Calculated properties

Task: estimate the result of a mean-field microkinetic model on rev-vdW-DF2 (worse than guessing on published processes) for thermal ALD of TiSi2 with Ti(C6H6)2 precursor followed by SiH3CH3 co-reactant on TiSi2(021) (C49 phase, Si termination, a < c < b) (doses: 10 Pa for 2 s then 100 Pa for 10 s, with 5 s purges) (remark: this model missed its lab check; growth from the precursor alone may be false; the model has no sink for the precursor's carbon, so any that stays limits growth; no growth of TiSi2, with solid SiC favoured; that may be false, as this functional puts deposition too far uphill).
Answer: net growth per cycle (GPC) of Si at 400 °C 0.00 atoms/nm² and net growth per cycle (GPC) of Ti at 400 °C 0.00 atoms/nm²